Simulation summary

2×1-reconstructed Si(001), otherwise Br-terminated, reaction SiH2Cl2(g) → SiH2Cl* + Cl* (dissociative adsorption) at the two atoms of one dimer (bare Si and bare Si), 2.36 nm² slab cell
functional: transition-state theory on RPBE//r²SCAN+rVV10
remark: r2SCAN+rVV10 missed its lab check on barriers
log10 r (r in s⁻¹ per free site), from the gas phase at 1 Torr and 400 °C: -2.1
log10 r (r in s⁻¹ per free site), from the gas phase at 1 Torr and 600 °C: -1.3
log10 r (r in s⁻¹ per free site), from the gas phase at 1 Torr and 800 °C: -0.7
log10 r (r in s⁻¹ per free site), from the gas phase at 1 Torr and 1000 °C: -0.3

hydroxylated α-cristobalite SiO2(101) (4.9 OH/nm², single silanols), etch step (*O)3Ge(OH) + HF(g) + H2O(g) → (*O)3GeF + H2O(g) + H2O(g) (HF replacing OH, with H2O as the proton's relay; Ge in place of the reacting Si atom), periodic slab with a lateral area of 1.63 nm²
functional: HSE06-D3(BJ)//r²SCAN+rVV10
calculated gap between the highest occupied and lowest unoccupied levels of the thin slab before reaction, including surface states: 7.52 eV
HOMO level of the slab before the etch step (E_vac = 0): -9.22 eV
energy of the lowest unoccupied state of the initial slab, referenced to vacuum: -1.70 eV
calculated band gap Eg of the thin slab after reaction (surface states included, any gas-phase product removed): 7.52 eV
vacuum-referenced energy of the slab's highest occupied state after reaction and desorption of any volatile product: -9.21 eV
lowest unoccupied energy level of the slab relative to vacuum after the reaction step and removal of any gaseous product: -1.69 eV

rhombohedral lanthanum aluminate in R-3c, C diffusing interstitially, path: the lowest for long-range travel within one plane, charge +4
functional: DFT (r2SCAN)
remark: rough, as the host's stress is far from linear; a rival form or path lies close; depends on the cell's size; it may have changed its form; not checked against measurements
lowest migration barrier over all orientations with uniaxial stress along [100] giving +1% strain: 2.114 eV

amorphous In-Ga-Zn oxide (In:Ga:Zn = 1:3:2), Zn atom (bonded to 4 O; 3.98 Å from the defect) at interstitial H (charge -1; as H on metal; nearest metals Ga at 1.5 Å, Zn at 2.6 Å, Ga at 3.0 Å, Ga at 3.0 Å and Ga at 3.1 Å)
functional: DFT (r2SCAN)
remark: such values missed their lab check; a learned potential made the glass; usually not the lowest form at this charge
⁶⁷Zn quadrupolar coupling constant C_Q: 10.9 MHz
electric field gradient asymmetry parameter: 0.53

wurtzite-type Al0.67Sc0.33N with lanthanum substituted on 8.33% of the cation sites, (0001) growth plane, +3% biaxial strain, disorder represented by a single quasi-random Al28Sc16La4N48 supercell
functional: r²SCAN+rVV10
remark: this method missed its lab check
kt²: 29.3 %

amorphous WO3 with 4.1 × 10¹⁴ OH/cm² (model of W native oxide), reaction BuSH → SBu* + H* (by S-H scission; BuSH = butanethiol), lateral cell area: 1.46 nm²
functional: r²SCAN+rVV10
remark: one patch of a glass that a learned potential made
H–O separation at the saddle point for the bond that forms: 1.26 angstrom
S–W separation at the saddle point for the bond that forms: 2.56 angstrom
S–H separation at the saddle point for the bond that breaks: 1.57 angstrom
lower limit on the imaginary-mode wavenumber at the TS: 911 cm^-1

gas-phase dissociative ionization e⁻ + InF3(py) → InF2(py)⁺ + F + 2 e⁻, py: pyridine
functional: ωB97M-V//ωB97X-D3(BJ)
remark: not checked against measurements
thermochemical onset at 0 K: 11.68 eV

two-atom system of uncharged O and Fe in free space, lowest electronic state found, interaction energy divided by the bare nuclear Coulomb repulsion
functional: scalar-relativistic r²SCAN
remark: not checked against measurements
φ(r = 0.4 Å): 0.113
φ(r = 0.45 Å): 0.0900
φ(r = 0.5 Å): 0.0700
φ(r = 0.6 Å): 0.0424
φ(r = 0.7 Å): 0.0262
φ(r = 0.8 Å): 0.0166

cobalt in P63/mmc, free-standing (0001) slab, 0.79 nm thick,, 4 ML thick
functional: r²SCAN on rescaled PBEsol geometries
remark: a lower magnetic state may have been missed
density of states at the Fermi level: 0.445 states/(eV atom)

amorphous Al2O3 with 7.2 OH per nm², reaction SiMe3Cl → SiC3H9* + Cl* (SiMe3Cl = chlorotrimethylsilane), 1.11 nm² cell
functional: HSE06-D3(BJ)//r²SCAN+rVV10
remark: not checked against measurements; one patch of a glass that a learned potential made; the slab has a lower form
reaction energy with the products still adsorbed, referenced to the separated reactants: -1.00 eV

BHCl2 adsorbate on Rh(111)
functional: optB88-vdW//rev-vdW-DF2
remark: the same calculation in rev-vdW-DF2 missed its lab check
surface binding energy of the adsorbate, Eb (negative if bound): -1.62 eV
formation energy taking HCl(g), BH3(g) and H2(g) as reference states: -3.40 eV

CH3NHCH2(ads) → CH3NHCH(ads) + H(ads) on the Ru(0001) surface
functional: harmonic transition-state theory on RPBE//rev-vdW-DF2
log10 of the forward rate constant in s⁻¹ at 200 °C: 10.1
log10 of the forward rate constant in s⁻¹ at 300 °C: 10.6
log10 of the forward rate constant in s⁻¹ at 400 °C: 11.0
log10(k_rev/s⁻¹) at 300 °C, per site at unit coverages: 8.1